DFT (r2SCAN) predicts that K₄(CO₃)₂·3H₂O(201̄) surface [C2/c] has a γ_surf of 0.3 J/m^2.
r2SCAN+rVV10 for the defects, against the other code's G0W0 band edges predicts that Au2O(SeO3)2 [Pba2] has an E_CBM(G0W0) − EF at the n-type doping limit of -0.47 eV.
the study of doping limits (r2SCAN+rVV10, against HSE06's band edges) gives chalcopyrite CuInS2 [I-42d] a p-type pinning energy relative to the VBM of -0.19 eV and an n-type doping limit below the conduction band minimum of -0.20 eV.
r2SCAN+U predicts that Fe₁₀O₁₁ (iron oxide) [P1̄] has a ΔEf of -1.5 eV/atom.
r2SCAN, harmonic gives CaTi₂F₁₀ (calcium titanium fluoride) [C2/m] a softest optical mode frequency at the Γ point (r2SCAN, negative for an unstable mode) of -7 cm⁻¹, an ω_max(Γ) (r2SCAN, no LO-TO splitting) of 721 cm⁻¹, a lowest phonon frequency at cell-doubling wave vectors from r2SCAN (negative values denote imaginary modes) of -21 cm⁻¹, a wavenumber of the largest imaginary mode at the r²SCAN level (written as negative, 0 if absent) of -21 cm⁻¹ and a highest phonon frequency calculated with r2SCAN of 796 cm⁻¹.
DFT (r2SCAN) gives BiAuO₂ (bismuth gold oxide) [C2/c] an ε(0) of 12.
an optimally tuned hybrid (PBE-based, with a spin-orbit correction) predicts that Cs₃GaO₃ (cesium gallium oxide) [P2₁/c] has a calculated difference between the minimum direct gap and the fundamental gap with the optimally tuned hybrid functional of 0.01 eV.
DFT (r2SCAN) predicts that ZnSn₂O₅ (zinc tin oxide) [Cmcm] has a position of the hole polaron level relative to the valence band edge of 0.98 eV and a self-trapping energy for holes of 0.374 eV.
DFT (r2SCAN) predicts that Cu₂InBS₄ [I4̄2m] has a volume of 17 A^3/atom.
r2SCAN+rVV10 gives the (101̄4) facet of ZrSnSe₄ (zirconium tin selenide) [P3̄m1] a γ_surf of 0.5 J/m^2.
DFT (r2SCAN) predicts that a dilute Hf solute in Ti3B4 [Immm] has an enthalpy of solution of Hf of 0.09 eV, a Hf solution enthalpy at saturation of 0.18 eV and a lattice volume change per dissolved hafnium atom of 4.5 Å3.
DFT (r2SCAN) gives PtSnTe (platinum tin telluride) [P2₁3] a mass density of 10.46 g/cc, a signed distance to the hull of all other phases (positive above) of 14 meV per atom and an E_coh of 4.29 eV/atom.
r2SCAN+U, scaled to measurement predicts that Mg2SnF6 [P-31m] has a Mn²⁺ emission energy (r2SCAN+U) of 1.97 eV.
DFT (r2SCAN) predicts that the Ho-Ni-Al compound HoNi₂Al₅ [Immm] has a mass density of 5.42 g/cc, a signed distance to the hull of all other phases (positive above) of 18 meV per atom and a total density of states (TDOS) at EF of 0.28 per eV per atom.
r2SCAN+U, at the ground state's structure predicts that Ba2As2O7 [P-1] has an estimated energy separation from the Ce³⁺ 5d state to the conduction band minimum of 0.13 eV.
band alignment (HSE06, as a correction to r2SCAN+rVV10) predicts that the (0001) surface of Bi2SnSe4 [R-3m] has a lowest carrier injection barrier from InP calculated with the HSE06 hybrid functional of -0.83 eV, a HSE06 hole injection barrier from InP at the lowest-energy surface of -0.02 eV and a ΔEc relative to InP (HSE06, most stable surface) of -0.83 eV.
the study of adsorption in HSE06 (starting from r2SCAN's structures) predicts that the (011̄8) facet of Sc₄N₃ (scandium nitride) [R3̄m] has a HSE06-calculated hydrogen adsorption energy ΔE_H of -0.57 eV.
DFT (r2SCAN) predicts that Hf₂₀V₂₀C₂₉O [C2/m] (NSP calculation) has a volume of 12 A^3/atom.
BEEF-vdW, on RPBE's structures gives hollandite KCr₄O₈(100) surface an E_ads(H) from BEEF-vdW of -1.13 eV, an E_ads(O) from BEEF-vdW of 0.97 eV and a BEEF-vdW adsorption energy of H relative to that of O of -2.09 eV.
DFT (r2SCAN) gives KLuZnSe₃ (potassium lutetium zinc selenide) [Cmcm] a ΔEf of -1.6 eV/atom.
DFT (r2SCAN) gives Fe7Ti3O15 [Cc] a bulk elastic modulus of 199 GPa.
DFT (r2SCAN) gives HfOs [Pm-3m] a net magnetization of 0.0 Bohr magnetons per atom.
r2SCAN+U predicts that MnVO₄ (manganese vanadium oxide) [Imma] has a net magnetization of 0.0 Bohr magnetons per atom.
hybrid DFT (HSE06) gives SrCa₄Au₂O₈ (strontium calcium gold oxide) [I4/mmm] a calculated band gap of 3.0 eV.
r2SCAN+rVV10 gives the Ca-Pd-Al compound Ca₂Pd₃Al [R3̄m] a mass density of 6.34 g/cc, a signed distance to the hull of all other phases (positive above) of -38 meV per atom, an E_coh of 4.39 eV/atom and a total density of states (TDOS) at EF of 0.41 per eV per atom.
the study of adsorption in HSE06 (starting from r2SCAN's structures) predicts that the (100) surface of ScZr3N4 [Pm-3m] (remark: on one of two sides that nearly tie) has a CO adsorption energy (HSE06) of -0.854 eV.
an optimally tuned hybrid with spin-orbit coupling predicts that Ca2BiScO6 [P21/c] has a calculated band gap of 4.5 eV.
DFT (r2SCAN) predicts that Heusler ScCu2Ga [Fm-3m] has a degree of elongation of the equilibrium particle shape of 1, a flatness of the equilibrium crystal shape of 1, a weighted surface energy of the Wulff shape of 1.524 J/m^2, an E_f of a 5 nm nanoparticle of -0.232 eV/atom and a Wulff shape sphericity Ψ of 0.98.
DFT (r2SCAN) gives the (105) surface of SrLa2Ta2N6 [I4/mmm] a γ_surf of 1.1 J/m^2.
DFT (r2SCAN) predicts that the (11-24) surface of θ-Ni2Si [P63/mmc] (no spin) has an E_vac − EF of 4.9 eV. In experiments on Ni2Si (Pnma), the work function is 4.94 eV.
DFT (r2SCAN) predicts that the (131) facet of Mn-Ni compound MnNi₅ [Cmmm] has a r2SCAN E_ads(H₂, molecular) of -0.33 eV.
DFT-PBEsol predicts that Ta₃GaC (tantalum gallium carbide) [Cmcm] has a mass density of 14.42 g/cc, a signed distance to the hull of all other phases (positive above) of -4 meV per atom and a total density of states (TDOS) at EF of 0.40 per eV per atom.